DFT results

At the r²SCAN+rVV10 level, the reaction Si-H + H2 → Si-H + H2 of one molecule with one Si-H bond in hydrogenated a-Si containing 10 atomic percent hydrogen (represented by H₁₂Si₁₀₈) (at one 1.49 Å bond picked for a low transition state, with the attacked Si bonded to 2 H and 2 Si, and the leaving H to 1 Si, with the molecule beside it, before it reacts) (remark: a learned potential made the glass) shows a d(Si–H) between the attacked and leaving atoms of 1.49 Å, a Si(attacked)–H(attacking, from the molecule) distance of 5.28 Å, a r(attacking H···transferred H) of 0.75 Å and a distance d between the departing hydrogen and the hydrogen being transferred of 4.99 Å. According to r²SCAN+rVV10, the reaction Si-H + HF → Si-F + H2 of one molecule with one Si-H bond in hydrogenated amorphous silicon nitride (SiN:H) with 20% H (modelled as Si44N62H26) (at one 1.49 Å bond picked as typical, with the attacked Si bonded to 1 H and 3 N, and the leaving H to 1 Si, with the molecule beside it, before it reacts) (remark: the glass is a bond-switching model) has a d(Si–H) between the attacked and leaving atoms of 1.49 Å, a distance between the attacked Si and the F of the molecule of 4.15 Å, a separation of the migrating hydrogen from the molecule-derived fluorine of 0.98 Å and a distance d between the departing hydrogen and the hydrogen being transferred of 4.70 Å. At the r²SCAN+rVV10 level, the reaction Si-H + HF → Si-F + H2 of one molecule with one Si-H bond in hydrogenated amorphous silicon carbonitride (SiCN:H) with 21% H (modelled as Si46N32C26H28) (at one 1.49 Å bond picked as typical, with the attacked Si bonded to H at 1.49, N at 1.87, C at 1.88 and C at 1.98 Å, and the leaving H to 1 Si, with the molecule beside it, before it reacts) (remark: the glass is a bond-switching model) shows a d(Si–H) between the attacked and leaving atoms of 1.49 Å, a distance between the attacked Si and the F of the molecule of 4.07 Å, a separation of the migrating hydrogen from the molecule-derived fluorine of 0.98 Å and a distance d between the departing hydrogen and the hydrogen being transferred of 3.25 Å. According to r²SCAN+rVV10, the reaction Si-H + NH3 → Si-NH2 + H2 of one molecule with one Si-H bond in Si₄₀C₄₄H₆₀ model of a-SiC:H at 42 at% H (at one 1.48 Å bond picked as typical, with the attacked Si bonded to 1 H, 1 C and 2 Si, and the leaving H to 1 Si, with the molecule beside it, before it reacts) (remark: the glass is a bond-switching model) has a d(Si–H) between the attacked and leaving atoms of 1.49 Å, a distance between the attacked Si and the N of the molecule of 4.45 Å, a separation of the migrating hydrogen from the molecule-derived nitrogen of 1.02 Å and a distance d between the departing hydrogen and the hydrogen being transferred of 3.37 Å. According to r²SCAN+rVV10, the reaction Si-H + H2O → Si-OH + H2 of one molecule with one Si-H bond in silicon-rich hydrogenated amorphous silicon nitride (SiN:H) with 13% H (modelled as Si52N56H16) (at one 1.49 Å bond picked for a low transition state and for a low product, with the attacked Si bonded to 2 H and 2 N, and the leaving H to 1 Si, with the molecule beside it, before it reacts) (remark: the glass is a bond-switching model) has a d(Si–H) between the attacked and leaving atoms of 1.47 Å, a distance between the attacked Si and the O of the molecule of 3.18 Å, a separation of the migrating hydrogen from the molecule-derived oxygen of 0.97 Å and a distance d between the departing hydrogen and the hydrogen being transferred of 3.37 Å.